Crystal & Method & Lattice parameter a [Å] & Cell parameter along the c axis [Å] & measured \\
\hline
3R-LaCuO2 & r2SCAN+D3 & 3.839 & 16.853 & a = 3.833, c = 17.092 Å (delafossite) \\